DFT results

According to MACE-MPA-0+D3(BJ) (machine-learned potential), BaO6SnSrTi (space group #82) has a shear modulus (Hill average) of 93.21 GPa, a Young's modulus (Hill average) of 234.2 GPa, a highest zone-centre vibration of the computed cell of 758.6 cm⁻¹, a Poisson's ratio (Hill average) of 0.256, a longitudinal speed of sound in a polycrystal of 6.784 km/s and a transverse speed of sound in a polycrystal of 3.884 km/s.

At the hybrid DFT (HSE06) level, As_Te (site 3 of 4) in Te8Ti3W (space group #187) (1 out of 32) shows a largest spin moment on one atom of 0.294 μB.

At the DFT (PBE) level, neutral V_Cd in CdTi2 (space group #139) (27-site supercell) shows a density of states within about 0.4 eV of the Fermi level of 0.840 states/eV per atom.

At the rev-vdW-DF2 level, P_S (site 3 of 3) in ordered WS1.5Te0.5 (space group #156) (1 out of 12) shows a substitution energy of 1.51 eV.

At the DFT (PBE) level, the zincblende AlAs(110) surface (thickness t = 16.2 Å) shows a mean distance to the nearest neighbour of 2.468 Å, a distance between the film's outermost nuclei of 14.65 Å and a shortest distance between two atoms of 2.445 Å.

At the DFT (PBE) level, P_S (site 1 of 3) in mohite (Cu2S3Sn) (doped with 16.7% phosphorus) shows a calculated gap between filled and empty levels of 0.000 eV.

At the DFT (PBEsol) level, neutral V_O (6-fold site) in H2NaO2Rb (space group #6) (36-site supercell) shows a mean outward shift of the defect site's first shell of neighbours of -1.084 Å and a largest shift of a host atom of 1.087 Å.

According to DFT (PBE), NbSeTe (space group #187) (remark: doubtful) has a density of states within about 0.4 eV of the Fermi level of 0.806 states/eV per atom.